Q: What does PBE give for Ni5Zn2Al3 (P4/mmm) (biaxial ε_∥ = +2%, (100) plane)?
A: The length of lattice vector c is 15.07 Å, the density is 6.839 g cm⁻³, the average nearest-neighbor distance is 2.504 Å, the shortest center-to-vertex distance in the Zn coordination polyhedron is 2.528 Å, the maximum first-shell bond length around zinc is 3.043 Å and the out-of-plane strain normal to (100) is -2.673 %.

Q: What does PET-MAD-S 1.6 (machine-learned potential) give for CaY (Pm-3m) (-1% uniaxial strain parallel to [110])?
A: The cell volume per atom is 36.4 Å3/atom.

Q: What does PBEsol give for hexagonal Gd2O3 (P-3m1)?
A: The lattice parameter a is 3.705 Å, the length of lattice vector c is 5.834 Å, the density is 8.677 g cm⁻³, the average nearest-neighbor distance is 2.299 Å, the shortest center-to-vertex distance in the O coordination polyhedron is 2.229 Å and the maximum first-shell bond length around oxygen is 2.581 Å.
When Gd2O3 (cubic, Ia-3) is measured, the density is 7.41 g/cm³.

Task: estimate the PET-OMAD-S (machine-learned potential) result for PtAg2Cu3 (Cm).
Answer: cell volume per atom 13.9 Å3/atom

Task: estimate the PET-OMAD-S+D3(BJ) (machine-learned potential) result for BaCd2P2 (P-3m1) (biaxial ε_∥ = +1%, (11-20) plane).
Answer: cell volume per atom 24.0 Å3/atom

Task: estimate the RPBE result for Sr2CuWS6 (Fm-3m).
Answer: cell volume per atom 22.5 Å3/atom

Task: estimate the rSCAN result for diplatinum silicide (Pt2Si) (P63/mmc).
Answer: DOS near E_F (about ±0.2 eV) 0.359 states/eV per atom

Task: estimate the r²SCAN result for CoCuAl4 (P4/mmm).
Answer: cell volume per atom 15.2 Å3/atom

Q: What does LAK give for a 2D sheet of ordered PbS0.5Se0.5 (remark: doubtful)?
A: The effective mass of electrons is 0.17 m_0.

Q: What does PBE give for InAl3PAs3 (R3m)?
A: The theoretical band gap E_g is 0.90 eV.

Task: estimate the WC result for Tl2InI3 (Cmmm).
Answer: theoretical band gap E_g 0.90 eV

Q: What does r²SCAN+rVV10 give for Sr2HfGeO6 (Fm-3m)?
A: The cell volume per atom is 12.2 Å3/atom.

Task: estimate the PBEsol result for ordered Ga0.5Al1.5O3 (Cm) (biaxial ε_∥ = -0.75%, (001) plane).
Answer: lattice parameter a 11.87 Å, cell parameter along the b axis 2.938 Å, length of lattice vector c 5.705 Å, density 4.240 g cm⁻³, average nearest-neighbor distance 1.798 Å and shortest center-to-vertex distance in the O coordination polyhedron 1.760 Å

Task: estimate the LDA result for Cs4NiAs2Cl12 (R-3m).
Answer: magnetic moment 0.11 μB/atom

Task: estimate the MACE-MPA-0 (machine-learned potential) result for HfWSe8 (P422).
Answer: minimum optical phonon frequency ω_min at the Γ point (imaginary modes negative) 63.52 1/cm

Task: estimate the r²SCAN result for ordered Mg0.25Zn0.75O (P3m1) (biaxial ε_∥ = +3%, (0001) plane).
Answer: harmonic mean of the directional hole effective masses 0.989 m_0